Computed values

LAK on r2SCAN geometries gives a metal with a share of the trapped electrons at an O vacancy (charge 0) in amorphous InGaZnO4 (remark: such values missed their lab check, which had only other elements; a learned potential made the glass; some sites may ionize in a larger cell; some sites include a lasting rearrangement of the glass) an average magnitude of C_Q = e²qQ/h for ¹¹⁵In over 50 sites where the species is In of 254 MHz, a minimum magnitude of the ¹¹⁵In quadrupolar coupling constant C_Q over 50 In sites of 76 MHz, a maximum magnitude of the ¹¹⁵In quadrupolar coupling constant C_Q over 50 In sites of 589 MHz, a SD (1σ) of abs(C_Q) for ¹¹⁵In over 50 In sites of 100 MHz, a ¹¹⁵In C_Q magnitude (mean of the 12 sites with 3 O neighbors) of 297 MHz and a ¹¹⁵In C_Q magnitude (mean of the 29 sites with 4 O neighbors) of 237 MHz. DFT-r2SCAN gives an O atom (bonded to 2 In and 1 Ga; 3.17 Å from the defect) at interstitial H (charge +1; as a hydroxyl; nearest metals In at 2.6 Å, Ga at 2.8 Å, In at 2.8 Å, Ga at 3.0 Å and Ga at 3.0 Å) in amorphous indium gallium oxide with an atomic In:Ga ratio of 1:1 (remark: such values missed their lab check; a learned potential made the glass) a ¹⁷O quadrupole coupling constant (C_Q) of 4.29 MHz and a ηQ of 0.76. DFT-r2SCAN gives an In atom (with a share of the trapped electrons; neighbours O at 2.13, 2.14 and 2.25 Å; nearest metal In at 2.82 Å; 4.56 Å from the defect) at interstitial H (charge -1; as a hydroxyl; nearest metals Zn at 2.4 Å, Ga at 2.5 Å, In at 2.7 Å, In at 2.7 Å and In at 2.7 Å) in amorphous In-Ga-Zn oxide (In:Ga:Zn = 2:1:3) (remark: a learned potential made the glass; metals trap two of the electrons, and in HSE06 such forms are almost never as stable as charge +1; includes a lasting rearrangement of the glass) an additional s electron count in the atom's sphere compared with its defect-free value of 0.13. DFT-r2SCAN predicts that a free-standing 5.07 nm thick (111) film of Al (Fm-3m) (22 atomic layers, 300 K, current along [1-21]) (remark: not checked against measurements) has a ballistic conductance per unit width of 75.8 G₀/nm, a conductance per unit cross-section in the ballistic limit of 1.16 ×10¹⁵ S/m², a ballistic conductance per unit area relative to bulk of 0.814 and an electrical conductivity normalized to the bulk value for the same constant relaxation time of 0.675. ωB97M-V//ωB97X-D3(BJ) gives the gas-phase dissociative ionization e⁻ + AsH(NHMe)2 → AsH(NHMe)⁺ + NHMe + 2 e⁻ (remark: not checked against measurements) a thermochemical onset at 0 K of 9.58 eV. DFT-HSE06 predicts that an O vacancy near the interface of amorphous HfO2 on amorphous InGaZnO4 (5.1 Å into the amorphous InGaZnO4 from interface 1, at a site bonded to 2 Ga + 1 In + 1 Zn, Fermi level at the VBM of amorphous InGaZnO4, against O2 molecules) (remark: one site in one model; the defect moves or rebonds away from this site; not converged with the cell's size; a lower structure may be missing; not checked against measurements) has a formation energy, charge state +2 of -2.61 eV. PBEsol on rescaled r2SCAN geometries predicts that one B atom captured by the Al monovacancy in AlOs (Pm-3m, No. 221) (8 Os and 6 Al around B, counting Al vacancy formation relative to pure Al, B chemical potential set by its α-rhombohedral phase) (remark: not checked against measurements) has a solution energy without ZPE correction of 1.88 eV. r2SCAN + T-matrix and Boltzmann transport gives Rh_{Si} in diamond cubic Si (Fd-3m, No. 227) (defect charge +1, concentration 1e20 cm⁻³, carrier-phonon scattering not included) (remark: this method missed its lab check on dopants that give free carriers) a lattice thermal conductivity at 300 K with defect scattering from the mass difference only of 83.3 W m-1 K-1 and a LTC at 300 K with the defect modelled solely by changes in interatomic force constants of 122 W m-1 K-1. harmonic transition-state theory on r2SCAN+rVV10//rev-vdW-DF2 gives the reaction C2H5* → CH3CH* + H* on Ni/Si-terminated NiSi(010) (axes b < a < c) (remark: the same calculation in rev-vdW-DF2 missed its lab check on barriers) a log10 of the rate constant of the forward reaction in s⁻¹ at 200 °C of 0.0, a log10 of the rate constant of the forward reaction in s⁻¹ at 300 °C of 2.3, a log10 of the rate constant of the forward reaction in s⁻¹ at 400 °C of 4.0 and a log10(k_rev/s⁻¹) at 300 °C, per site at unit coverages of 0.5. scalar-relativistic CCSD(T) gives a pair of neutral N and Cr atoms in vacuum (most stable electronic state found, E = 0 for the dissociated atoms) (remark: not checked against measurements) a pair potential V(r) at r = 0.8 Å of 57.79 eV, a pair potential V(r) at r = 0.9 Å of 30.63 eV, a pair potential V(r) at r = 1 Å of 15.57 eV, a pair potential V(r) at r = 1.1 Å of 6.808 eV, a pair potential V(r) at r = 1.2 Å of 1.604 eV and a pair potential V(r) at r = 1.3 Å of -1.367 eV. rev-vdW-DF2 gives W(CO)6 adsorbed on the clean Si-Co-Si-terminated CoSi2(111) surface (coverage 0.91 per nm², reacted: split into WC5O5 (on Co and Si) and CO (on Co), 1 W-C bond opened) (remark: not checked against measurements; other products may be lower) a reactive adsorption energy E_ads vs. gas-phase adsorbate (more negative = stronger binding) of -1.85 eV. ωB97M-V//ωB97X-D3(BJ) predicts that the reaction RuCl2(OH)(g) → RuCl2(g) + OH(g) (remark: not checked against measurements; a ground state's spin is unsure) has a dissociation energy at 0 K of 2.40 eV. transition-state theory on r2SCAN+rVV10 gives the reaction Ta-O + HF → Ta-F + H-O of one molecule with one Ta-O bond in vitreous Ta2O5 (scission of a representative 2.07 Å bond, with 6 O around the attacked tantalum and 3 Ta around the leaving oxygen, whose other bonds lie 106° and 106° from it) (remark: not checked against measurements; a learned potential made the glass; other bonds change too; the search is unsure in glasses with a metal; the attacked bond doesn't fully break; a higher saddle may lie on the way; no tunnelling or back reaction) a log₁₀ k (k in s⁻¹, from the reactant complex, 400 °C) of 1.2, a log10 of the number of reactions per bond per second at 400 °C when equilibrated with the gas at 1 bar of -4.4, a log₁₀ k (k in s⁻¹, from the reactant complex, 900 °C) of 6.1 and a log10 of the number of reactions per bond per second at 900 °C when equilibrated with the gas at 1 bar of -0.2. DFT-r2SCAN gives Ir substituting for Al at the metastable form of the coincidence interface of IrAl(110) with O-terminated α-quartz SiO2(0001) (lowest-energy position, area per antisite 1.27 nm², commensurate at 10:6 surface cells, twist angle of 0°, in-plane strains of 1.4% and -0.6% in SiO2) (remark: an idealized interface, with no sites tried inside the SiO2; the partner has distorted; the clean interface may be only metastable; the host has moments that may be an artifact) a d_min(Ir-Ir) from the antisite atom of 2.59 angstrom, a shortest Ir-Al bond length at the antisite atom of 2.59 angstrom, a shortest Ir-O bond length at the antisite atom of 3.48 angstrom, a q_Bader(Ir antisite) of -0.39 e, an Ir-antisite magnetic moment (Hirshfeld) of 0.35 μB and a Voronoi volume at the Ir antisite site of 17.5 Å³. binary-encounter-Bethe (BEB) theory on Hartree-Fock orbitals with an ωB97M-V threshold predicts that gaseous GeHF (name: fluorogermylene) has a peak electron-impact TICS of 4.61 Å². r2SCAN+rVV10 gives a C atom (bonded to 3 H and Si; one of 3 alike) of intact adsorbed SiMe3Cl on a-HfO2 with OH coverage of 6.7 nm⁻² (0.84 nm⁻² coverage) (remark: one small patch, and a learned potential made the glass) a d_C-H of 1.09 angstrom, a d_C-Si of 1.85 angstrom and a perpendicular height above the outermost heavy atom of the adsorbate-free substrate of 0.5 angstrom.